Relaxed structures from a DFT study of interstitial H in amorphous Ga-Sn oxide (Ga:Sn = 1:1)

They can include metastable forms and reference structures, such as a clean host or a free molecule. Learned potentials proposed many of the starting structures, and made any amorphous part.

A periodic cell (Ga28HO98Sn28, charge -1), relaxed in r2SCAN:
155
Lattice="12.4645 0 0 0 12.4645 0 0 0 12.4645" pbc="T T T"
Ga 5.384 8.156 0.103
O 5.853 2.669 0.223
Sn 0.263 7.987 0.259
O 3.441 1.43 0.464
O 10.607 4.33 0.72
Sn 5.725 4.68 0.75
O 1.261 3.53 0.767
O 1.364 6.474 0.846
O 1.129 9.723 0.836
Sn 10.241 0.249 1.004
O 6.28 9.526 0.98
O 3.725 4.428 1.124
Ga 5.176 1.221 1.24
O 5.618 6.596 1.2
O 11.752 11.542 1.154
Ga 9.045 5.189 1.339
O 3.735 8.137 1.302
Ga 8.066 9.983 1.339
O 9.187 8.473 1.414
Sn 11.893 2.996 1.548
O 3.851 10.923 1.539
Ga 2.691 9.552 1.615
O 8.798 11.665 1.91
O 6.115 12.29 1.867
Sn 2.693 2.779 2.019
O 7.392 4.474 1.95
H 1.71 12.445 1.999
O 11.886 8.367 2.152
O 10.534 1.729 2.382
Ga 5.432 10.318 2.468
Sn 12.285 10.385 2.589
O 0.877 2.032 2.749
O 4.108 1.551 2.821
O 9.685 6.047 2.862
Sn 4.295 6.995 2.881
O 12.091 4.597 2.997
Sn 3.044 12.174 3.028
O 7.913 1.794 3.09
Sn 10.119 8.047 3.167
O 7.201 10.293 3.327
O 2.376 6.798 3.431
O 1.712 10.153 3.409
Sn 7.505 12.325 3.423
O 5.344 8.558 3.526
Ga 7.381 3.494 3.556
O 2.699 3.854 3.746
O 10.61 9.966 3.726
O 5.087 5.462 3.769
O 4.423 11.093 3.946
Ga 9.676 1.848 4.015
Sn 1.304 5.27 4.011
O 9.181 3.695 4.135
O 12.131 12.024 4.103
Ga 0.501 1.233 4.414
O 8.535 8.057 4.439
Sn 10.599 5.098 4.505
O 9.214 0.115 4.616
O 5.947 3.223 4.629
Ga 6.776 8.768 4.708
O 2.251 0.376 4.752
O 11.077 7.15 4.839
O 6.242 0.241 4.947
O 11.285 2.132 4.922
Sn 4.252 4.361 5.2
Ga 1.576 9.973 5.283
Sn 10.644 11.281 5.349
O 12.395 4.824 5.451
O 1.259 8.162 5.564
Ga 4.928 11.312 5.693
Ga 5.675 1.73 5.861
O 2.398 5.285 5.932
O 6.312 10.114 5.982
O 12.239 10.072 6.007
O 3.922 2.555 6.091
Ga 8.722 7.085 6.078
O 6.93 7.412 6.119
O 4.284 7.476 6.083
O 0.988 2.027 6.154
O 3.123 10.416 6.19
O 9.45 5.352 6.308
Ga 2.695 1.154 6.41
Sn 11.849 8.11 6.637
O 9.342 10.379 6.555
Sn 2.519 7.273 6.817
O 4.637 0.291 6.933
Sn 11.527 2.072 6.923
O 5.177 5.032 6.929
O 11.019 0.068 6.988
O 6.773 2.48 7.121
Ga 0.805 4.847 7.131
O 9.607 2.66 7.22
Ga 7.656 10.661 7.152
Ga 5.605 6.934 7.294
O 9.897 7.84 7.258
O 0.545 6.66 7.505
O 2.116 12.342 7.692
O 7.284 12.342 7.824
O 11.752 3.996 7.917
Ga 6.474 4.154 7.971
Ga 9.717 4.379 8.034
Ga 2.962 10.568 8.062
Ga 8.132 1.704 8.221
O 2.354 8.781 8.296
O 7.545 9.261 8.419
O 1.858 3.859 8.476
O 6.987 5.986 8.53
O 2.982 6.286 8.544
O 11.584 9.026 8.549
O 12.373 1.575 8.707
Ga 9.521 8.98 8.712
O 4.732 10.647 8.664
Ga 10.535 12.1 8.726
O 4.986 7.858 8.831
Sn 5.527 0.024 8.976
O 7.993 3.57 9.018
O 9.55 1.07 9.339
O 5.243 3.616 9.327
Sn 1.23 0.18 9.42
Sn 3.571 4.624 9.377
O 9.469 10.762 9.376
O 9.694 5.532 9.528
O 6.773 1.351 9.831
Sn 0.358 3.245 9.761
Sn 5.993 9.313 9.778
O 1.951 10.796 9.807
O 11.995 11.631 9.774
O 3.845 0.749 9.86
Sn 3.174 7.825 9.959
Sn 0.224 9.685 10.037
Sn 7.846 6.386 10.336
O 9.202 7.968 10.253
O 10.92 3.342 10.385
O 6.59 11.174 10.396
O 1.362 1.633 10.761
Sn 6.886 3.059 10.8
O 1.337 8.163 10.836
Ga 8.402 11.332 10.81
O 0.431 4.913 10.928
O 3.004 3.609 11.003
O 3.466 6.073 11.009
Ga 9.885 1.905 11.058
O 6.662 7.852 11.121
O 4.354 8.982 11.148
Ga 3.186 1.782 11.181
O 6.429 4.964 11.339
Sn 10.716 5.171 11.293
O 11.527 9.377 11.64
O 8.578 2.973 11.749
O 9.202 0.237 11.753
Ga 9.84 8.513 11.945
O 8.698 10.021 12.033
O 8.834 5.876 12.087
O 11.11 6.961 12.114
Sn 2.127 5.08 12.213
O 11.285 1.694 12.441

A periodic cell (Ga28HO98Sn28, charge -1), relaxed in HSE06:
155
Lattice="12.4645 0 0 0 12.4645 0 0 0 12.4645" pbc="T T T"
Ga 5.386 8.157 0.111
O 5.852 2.674 0.228
Sn 0.266 7.99 0.248
O 3.43 1.439 0.461
O 10.612 4.33 0.72
O 1.252 3.537 0.784
Sn 5.717 4.674 0.751
O 1.374 6.486 0.81
O 1.125 9.711 0.845
Sn 10.25 0.245 1.006
O 6.283 9.522 0.989
O 3.721 4.404 1.105
Ga 5.166 1.225 1.229
O 5.573 6.583 1.193
O 11.75 11.542 1.183
Ga 9.048 5.185 1.337
O 3.744 8.168 1.339
Ga 8.068 9.985 1.338
O 9.19 8.479 1.419
Sn 11.89 2.993 1.551
Ga 2.684 9.572 1.629
O 3.851 10.934 1.56
O 7.386 4.483 1.95
O 8.788 11.678 1.892
O 6.11 12.308 1.873
Sn 2.684 2.778 2.015
H 1.722 12.443 2.025
O 11.872 8.371 2.135
O 10.535 1.728 2.376
Ga 5.433 10.317 2.475
Sn 12.283 10.371 2.594
O 0.873 2.031 2.746
O 4.098 1.557 2.805
O 9.697 6.05 2.854
Sn 4.287 7.006 2.894
O 12.099 4.586 3.007
Sn 3.062 12.193 3.041
O 7.919 1.801 3.105
Sn 10.12 8.048 3.163
O 7.199 10.309 3.321
O 2.372 6.77 3.423
O 1.692 10.142 3.414
Sn 7.505 12.334 3.414
O 5.355 8.554 3.533
Ga 7.391 3.501 3.559
O 2.703 3.848 3.739
O 10.62 9.958 3.728
O 5.059 5.468 3.769
Ga 9.679 1.849 4.008
Sn 1.315 5.25 4.016
O 4.422 11.099 3.956
O 9.195 3.706 4.131
O 12.134 12.013 4.119
Ga 0.496 1.226 4.412
O 8.536 8.055 4.429
Sn 10.608 5.109 4.494
O 9.223 0.107 4.588
O 5.955 3.234 4.631
O 2.257 0.394 4.749
Ga 6.782 8.775 4.714
O 11.073 7.155 4.834
O 6.25 0.256 4.937
O 11.278 2.124 4.927
Sn 4.262 4.362 5.202
Ga 1.569 9.973 5.288
Sn 10.641 11.281 5.342
O 12.398 4.837 5.443
O 1.266 8.168 5.585
Ga 4.944 11.33 5.694
Ga 5.684 1.737 5.867
O 2.403 5.28 5.929
O 6.322 10.129 5.979
O 12.227 10.06 6.004
O 3.928 2.559 6.083
Ga 8.732 7.093 6.067
O 6.944 7.428 6.129
O 4.279 7.478 6.093
O 0.971 2.015 6.153
O 3.103 10.44 6.198
O 9.468 5.365 6.299
Ga 2.693 1.168 6.405
Sn 11.854 8.111 6.633
O 9.336 10.405 6.55
Sn 2.523 7.27 6.822
O 4.655 0.294 6.934
Sn 11.515 2.07 6.919
O 5.209 5.041 6.901
O 11.009 0.073 6.98
O 6.772 2.49 7.131
Ga 0.801 4.853 7.127
O 9.61 2.671 7.243
O 9.905 7.862 7.24
Ga 7.656 10.666 7.163
Ga 5.609 6.936 7.289
O 0.548 6.663 7.493
O 2.147 12.379 7.713
O 7.277 12.342 7.841
O 11.754 3.995 7.91
Ga 6.459 4.159 7.989
Ga 9.732 4.391 8.026
Ga 2.971 10.574 8.066
Ga 8.117 1.718 8.243
O 2.381 8.774 8.298
O 7.545 9.265 8.427
O 1.84 3.873 8.484
O 6.991 5.986 8.548
O 3.003 6.281 8.534
O 11.593 9.005 8.55
O 12.353 1.582 8.698
Ga 9.519 8.968 8.714
O 4.735 10.649 8.68
Ga 10.511 12.095 8.709
O 4.994 7.857 8.832
Sn 5.535 0.015 8.99
O 7.972 3.571 9.038
O 9.54 1.064 9.339
O 5.218 3.649 9.333
Sn 1.189 0.174 9.394
Sn 3.541 4.622 9.394
O 9.466 10.75 9.369
O 9.697 5.516 9.535
O 11.979 11.614 9.74
O 6.76 1.364 9.832
Sn 0.348 3.242 9.752
Sn 5.994 9.304 9.779
O 1.922 10.803 9.775
O 3.891 0.74 9.891
Sn 3.179 7.816 9.951
Sn 0.223 9.677 10.025
Sn 7.848 6.381 10.341
O 9.203 7.954 10.252
O 10.926 3.335 10.399
O 6.601 11.157 10.395
O 1.362 1.621 10.718
Sn 6.892 3.056 10.809
O 1.348 8.181 10.827
Ga 8.412 11.315 10.812
O 0.424 4.894 10.931
O 2.971 3.596 11
O 3.429 6.058 10.993
Ga 9.888 1.894 11.06
O 6.663 7.845 11.119
O 4.359 8.953 11.143
Ga 3.176 1.767 11.174
Sn 10.721 5.166 11.294
O 6.44 4.949 11.357
O 11.537 9.366 11.627
O 9.243 0.209 11.745
O 8.57 2.933 11.758
Ga 9.848 8.508 11.942
O 8.702 10.006 12.033
O 8.844 5.858 12.077
O 11.119 6.958 12.099
Sn 2.114 5.065 12.213
O 11.286 1.693 12.454

A periodic cell (Ga28HO98Sn28, charge -1), relaxed in r2SCAN:
155
Lattice="12.4645 0 0 0 12.4645 0 0 0 12.4645" pbc="T T T"
Ga 5.456 8.17 0.029
Sn 0.335 8.016 0.298
O 3.428 1.389 0.53
O 10.594 4.284 0.706
O 1.226 3.521 0.841
O 1.563 6.579 0.82
Ga 5.384 1.428 0.881
Sn 5.645 4.75 0.9
O 1.15 9.748 0.898
H 2.834 12.204 0.947
Sn 10.154 0.258 0.997
O 6.253 9.542 0.995
O 3.627 4.386 1.066
O 5.172 6.696 1.131
O 11.593 11.468 1.139
Ga 9.091 5.228 1.343
Ga 8.071 9.948 1.33
O 9.167 8.436 1.447
Sn 11.869 2.924 1.556
O 3.006 11.67 1.74
O 5.743 2.957 1.824
O 8.608 11.708 1.81
O 3.883 8.777 1.906
O 5.762 0.021 1.964
Sn 2.697 2.669 2.038
O 7.419 4.798 1.994
Ga 2.52 9.923 2.019
O 11.854 8.362 2.161
O 10.474 1.684 2.398
Sn 12.141 10.376 2.61
O 0.852 1.821 2.663
Ga 5.44 9.786 2.666
O 9.813 6.029 2.853
O 12.083 4.468 3.033
Sn 4.151 7.021 2.972
O 7.881 1.721 3.088
Sn 10.135 7.993 3.21
Sn 3.944 0.325 3.257
Ga 7.108 3.382 3.252
O 7.191 10.254 3.331
Sn 7.4 12.283 3.374
O 2.251 6.774 3.467
O 1.455 10.096 3.525
O 4.939 5.372 3.632
O 5.615 8.207 3.663
O 10.477 9.955 3.727
O 2.646 3.745 3.785
O 4.34 10.822 3.79
Ga 9.593 1.85 4.043
Sn 1.267 5.171 4.045
O 9.098 3.673 4.052
O 12.048 11.984 4.119
Ga 0.511 1.127 4.354
Sn 10.558 4.987 4.509
O 8.582 7.94 4.513
O 9.075 0.072 4.641
O 5.79 0.279 4.646
O 5.866 3.153 4.61
O 2.425 0.265 4.696
O 11.25 2.064 4.911
O 11.093 7.09 4.892
Ga 6.896 8.655 4.879
Sn 4.236 4.301 5.171
Ga 1.491 10.02 5.346
Sn 10.562 11.26 5.37
O 12.371 4.752 5.488
O 1.252 8.189 5.629
Ga 4.792 11.121 5.65
Ga 5.619 1.701 5.889
O 2.401 5.256 5.923
O 6.322 10.12 5.938
O 12.164 10.055 6.024
O 0.983 1.87 6.072
O 4.304 7.476 6.073
O 3.882 2.514 6.152
Ga 8.794 6.994 6.158
O 3.126 10.322 6.191
O 9.459 5.261 6.343
O 7.02 7.415 6.303
Ga 2.686 1.054 6.384
O 9.313 10.238 6.52
Sn 11.86 8.076 6.662
O 5.268 5.036 6.804
Sn 2.528 7.24 6.797
O 4.659 0.197 6.887
Sn 11.553 2.007 6.908
O 10.982 0.02 7.007
O 6.829 2.451 7.013
O 9.629 2.588 7.193
Ga 0.771 4.826 7.174
Ga 7.669 10.608 7.156
Ga 5.588 6.901 7.327
O 9.946 7.762 7.342
O 0.567 6.63 7.534
O 2.096 12.228 7.651
O 7.292 12.306 7.672
O 11.746 3.92 7.933
Ga 6.514 4.134 7.857
Ga 8.171 1.634 8.135
Ga 9.746 4.3 8.058
Ga 2.978 10.511 8.086
O 2.368 8.738 8.296
O 1.836 3.862 8.489
O 3.093 6.268 8.482
O 7.584 9.259 8.458
O 6.945 5.96 8.593
O 11.625 9.032 8.569
O 4.765 10.611 8.636
O 0.014 1.523 8.683
Ga 9.584 8.973 8.736
O 4.994 7.872 8.847
Ga 10.641 12.117 8.798
Sn 5.538 0.01 8.899
O 8.017 3.59 8.93
O 5.25 3.64 9.206
O 9.595 1.066 9.333
Sn 3.557 4.61 9.385
O 9.533 10.762 9.377
Sn 1.411 0.179 9.464
O 9.736 5.501 9.532
O 6.841 1.363 9.561
O 3.765 0.686 9.743
Sn 0.396 3.159 9.819
Sn 6.015 9.314 9.766
O 2.034 10.751 9.837
O 12.113 11.647 9.811
Sn 3.178 7.798 9.958
Sn 0.262 9.696 10.061
Sn 7.908 6.368 10.323
O 9.256 7.95 10.267
O 10.928 3.311 10.402
O 6.609 11.181 10.371
Sn 6.813 3.062 10.636
O 1.474 1.621 10.806
O 1.359 8.166 10.84
Ga 8.428 11.288 10.793
Ga 9.823 1.911 11.049
O 2.976 3.591 10.974
O 0.439 4.874 10.953
O 3.427 6.05 10.97
O 6.713 7.844 11.115
Ga 3.469 1.817 11.174
O 4.364 8.959 11.182
Sn 10.773 5.165 11.298
O 6.342 4.879 11.474
O 9.153 0.22 11.732
O 5.396 2.062 11.652
O 8.429 2.888 11.722
O 11.558 9.357 11.656
Ga 9.888 8.476 11.972
O 8.702 9.971 12.026
O 8.873 5.872 12.057
Sn 2.124 5.037 12.244
O 11.176 6.937 12.176
O 11.226 1.666 12.437

A periodic cell (Ga28HO98Sn28, charge -1), relaxed in HSE06:
155
Lattice="12.4645 0 0 0 12.4645 0 0 0 12.4645" pbc="T T T"
Ga 5.479 8.157 0.022
Sn 0.329 8.013 0.289
O 3.416 1.39 0.525
O 10.597 4.291 0.71
O 1.535 6.566 0.792
Ga 5.364 1.442 0.885
O 1.224 3.515 0.857
Sn 5.633 4.75 0.903
O 1.143 9.73 0.908
Sn 10.17 0.259 0.998
O 6.252 9.524 1.001
H 2.861 12.216 0.955
O 3.62 4.375 1.063
O 5.162 6.694 1.135
O 11.6 11.475 1.169
Ga 9.088 5.227 1.343
Ga 8.066 9.96 1.339
O 9.167 8.452 1.454
Sn 11.867 2.929 1.562
O 3.025 11.668 1.739
O 5.74 2.969 1.822
O 8.611 11.731 1.796
O 3.874 8.781 1.94
O 5.764 0.044 1.964
Sn 2.69 2.659 2.045
O 7.414 4.798 1.99
Ga 2.515 9.931 2.015
O 11.837 8.364 2.15
O 10.478 1.687 2.394
Sn 12.137 10.36 2.615
O 0.845 1.837 2.676
Ga 5.442 9.786 2.672
O 9.816 6.039 2.848
O 12.093 4.472 3.039
Sn 4.15 7.026 2.977
O 7.882 1.737 3.107
Ga 7.092 3.387 3.246
Sn 10.125 7.998 3.208
Sn 3.954 0.329 3.254
O 7.189 10.283 3.3
Sn 7.402 12.3 3.358
O 2.258 6.747 3.451
O 1.447 10.095 3.523
O 4.924 5.388 3.651
O 5.612 8.21 3.672
O 10.489 9.947 3.734
O 2.655 3.745 3.782
O 4.354 10.838 3.794
Ga 9.6 1.858 4.037
O 9.132 3.685 4.05
Sn 1.281 5.157 4.044
O 12.053 11.972 4.13
Ga 0.502 1.121 4.356
Sn 10.571 5.004 4.499
O 8.574 7.946 4.512
O 9.084 0.07 4.614
O 5.792 0.299 4.63
O 5.866 3.169 4.615
O 2.444 0.285 4.686
O 11.247 2.049 4.921
O 11.077 7.099 4.893
Ga 6.881 8.632 4.9
Sn 4.24 4.304 5.178
Ga 1.49 10.007 5.343
Sn 10.561 11.263 5.364
O 12.379 4.771 5.477
O 1.262 8.184 5.644
Ga 4.793 11.127 5.65
Ga 5.62 1.705 5.887
O 2.408 5.256 5.922
O 6.328 10.124 5.926
O 12.162 10.041 6.017
O 0.971 1.854 6.072
O 3.885 2.516 6.147
Ga 8.811 6.998 6.149
O 4.303 7.477 6.095
O 3.115 10.338 6.192
O 9.479 5.271 6.339
O 7.031 7.402 6.315
Ga 2.684 1.062 6.373
O 9.311 10.266 6.516
Sn 11.866 8.079 6.659
O 5.28 5.037 6.8
Sn 2.533 7.235 6.809
O 4.676 0.192 6.881
Sn 11.544 2 6.908
O 10.978 0.019 7.003
O 6.821 2.454 7.019
O 9.63 2.588 7.214
Ga 0.763 4.831 7.17
Ga 7.667 10.614 7.155
Ga 5.592 6.894 7.335
O 9.955 7.785 7.326
O 0.569 6.633 7.524
O 2.121 12.252 7.66
O 7.286 12.301 7.692
O 11.746 3.913 7.92
Ga 6.498 4.129 7.874
Ga 8.156 1.643 8.148
Ga 9.748 4.301 8.051
Ga 2.984 10.515 8.087
O 2.394 8.732 8.301
O 1.82 3.88 8.501
O 3.104 6.264 8.485
O 7.584 9.264 8.456
O 6.952 5.955 8.613
O 11.638 9.022 8.569
O 4.768 10.61 8.643
O 0.001 1.526 8.675
Ga 9.588 8.973 8.732
Ga 10.627 12.114 8.79
Sn 5.538 0.002 8.901
O 8 3.588 8.939
O 5.001 7.866 8.854
O 5.229 3.666 9.219
O 9.58 1.057 9.333
Sn 1.389 0.176 9.447
Sn 3.533 4.612 9.401
O 9.536 10.754 9.378
O 9.742 5.488 9.536
O 6.812 1.373 9.555
O 3.785 0.671 9.751
Sn 0.385 3.155 9.81
Sn 6.018 9.308 9.76
O 2.014 10.758 9.813
O 12.108 11.639 9.787
Sn 3.182 7.793 9.959
Sn 0.262 9.694 10.055
Sn 7.929 6.372 10.314
O 9.263 7.949 10.263
O 10.93 3.305 10.409
O 6.618 11.164 10.364
Sn 6.801 3.059 10.642
O 1.476 1.621 10.766
O 1.37 8.188 10.838
Ga 8.434 11.278 10.797
Ga 9.82 1.903 11.047
O 2.966 3.583 10.98
O 0.43 4.848 10.963
O 3.39 6.041 10.965
O 6.723 7.837 11.102
Ga 3.471 1.808 11.167
O 4.378 8.933 11.176
Sn 10.775 5.156 11.302
O 6.335 4.857 11.499
O 11.567 9.352 11.649
O 9.197 0.196 11.726
O 5.391 2.061 11.657
O 8.412 2.852 11.713
O 8.873 5.849 12.044
Ga 9.892 8.484 11.97
O 8.699 9.964 12.032
Sn 2.114 5.018 12.25
O 11.173 6.94 12.154
O 11.224 1.677 12.451

A periodic cell (Ga28O98Sn28), relaxed in r2SCAN:
154
Lattice="12.4645 0 0 0 12.4645 0 0 0 12.4645" pbc="T T T"
Sn 0.307 8.069 0.269
O 1.045 3.658 0.727
O 10.518 4.34 0.685
O 3.421 1.602 0.84
O 1.549 6.661 0.783
O 1.116 9.798 0.874
Sn 10.102 0.259 0.997
Ga 5.364 1.507 0.963
Sn 5.576 4.77 0.972
O 6.254 9.5 0.966
O 3.503 4.528 1.084
O 5.16 6.713 1.13
O 11.518 11.453 1.131
Ga 9.027 5.299 1.316
Ga 8.064 9.94 1.323
O 9.178 8.447 1.443
Sn 11.741 2.972 1.518
O 3.218 11.61 1.589
O 8.548 11.721 1.801
Sn 2.473 2.933 1.938
O 5.639 3.007 1.94
Ga 2.562 9.982 1.892
O 5.756 0.103 2.039
O 7.394 4.788 1.992
O 3.854 8.726 1.96
O 11.869 8.382 2.153
O 10.441 1.678 2.422
O 0.794 1.897 2.573
Sn 12.181 10.398 2.582
Ga 5.477 9.61 2.65
O 9.781 6.048 2.846
Sn 4.12 6.994 2.996
O 7.841 1.699 3.136
O 12.048 4.46 3.052
Sn 10.16 8.009 3.204
Sn 4.05 12.354 3.168
Ga 7.119 3.398 3.288
O 7.207 10.21 3.312
O 2.215 6.706 3.434
Sn 7.432 12.239 3.434
O 1.516 10.173 3.477
O 4.884 5.304 3.583
O 5.731 8.048 3.62
O 10.523 9.977 3.73
O 2.603 3.668 3.782
O 4.462 10.565 3.918
Ga 9.546 1.859 4.062
O 9.051 3.682 4.054
Sn 1.237 5.153 4.094
O 12.089 12.023 4.111
Ga 0.366 1.245 4.251
O 2.737 0.609 4.431
Sn 10.533 4.994 4.502
O 8.645 7.98 4.55
O 5.773 0.213 4.649
O 5.859 3.124 4.629
O 9.101 0.055 4.666
O 11.208 2.126 4.909
O 11.135 7.067 4.866
Ga 6.931 8.641 4.87
Sn 4.252 4.283 5.186
Ga 1.521 9.936 5.278
Sn 10.62 11.253 5.381
O 12.354 4.716 5.521
O 1.272 8.129 5.573
Ga 4.873 11.091 5.74
Ga 5.622 1.679 5.896
O 2.409 5.216 5.907
O 0.982 1.787 5.955
O 4.307 7.447 5.995
O 12.216 10.03 5.986
O 6.41 10.105 5.958
O 3.107 10.397 6.147
O 3.903 2.55 6.231
Ga 8.808 6.993 6.171
Ga 2.719 1.091 6.29
O 9.459 5.253 6.333
O 7.034 7.399 6.29
Sn 11.879 8.065 6.64
O 9.395 10.252 6.586
O 5.302 5.034 6.785
Sn 2.547 7.209 6.77
O 4.709 0.207 6.905
Sn 11.572 2.007 6.907
O 11.028 0.028 7.013
O 6.844 2.441 7.008
O 9.636 2.572 7.183
Ga 0.754 4.827 7.21
Ga 7.732 10.629 7.182
Ga 5.589 6.891 7.287
O 9.981 7.744 7.339
O 0.592 6.633 7.529
O 2.156 12.307 7.605
O 7.311 12.311 7.703
O 11.738 3.905 7.946
Ga 6.524 4.118 7.86
Ga 9.731 4.278 8.043
Ga 2.963 10.53 8.035
Ga 8.166 1.633 8.15
O 2.391 8.732 8.222
O 3.147 6.247 8.44
O 1.828 3.867 8.511
O 11.653 9.073 8.525
O 7.622 9.263 8.461
O 6.949 5.954 8.574
O 4.761 10.621 8.59
O 0.087 1.55 8.663
Ga 9.639 9.021 8.69
O 5.001 7.893 8.781
Ga 10.674 12.145 8.815
Sn 5.515 0.014 8.934
O 8.016 3.579 8.947
O 5.243 3.627 9.199
O 9.609 1.09 9.336
Sn 3.554 4.594 9.397
O 9.564 10.79 9.389
Sn 1.498 0.219 9.453
O 9.758 5.52 9.483
O 6.809 1.372 9.579
Sn 6.019 9.317 9.726
O 3.709 0.686 9.834
Sn 0.378 3.164 9.844
O 2.054 10.755 9.752
O 12.166 11.697 9.803
Sn 3.18 7.819 9.899
Sn 0.271 9.739 10.031
Sn 7.972 6.436 10.226
O 9.311 7.987 10.226
O 10.914 3.324 10.435
O 6.596 11.176 10.354
Sn 6.733 3.054 10.674
O 1.365 8.205 10.797
Ga 8.417 11.291 10.779
O 1.451 1.62 10.872
O 0.408 4.953 10.864
O 3.409 6.078 10.924
O 2.966 3.606 11.023
Ga 9.765 1.93 11.052
O 6.729 7.837 11.058
O 4.38 8.941 11.141
Ga 3.395 1.809 11.312
Sn 10.753 5.204 11.271
O 6.181 4.793 11.548
O 11.553 9.384 11.616
O 9.112 0.227 11.728
O 5.324 1.941 11.687
O 8.356 2.871 11.744
O 8.818 5.875 11.992
Ga 9.886 8.511 11.952
O 8.682 9.974 12.016
Sn 2.063 5.148 12.163
O 11.143 6.964 12.177
O 11.15 1.689 12.448
Ga 5.474 8.13 12.438
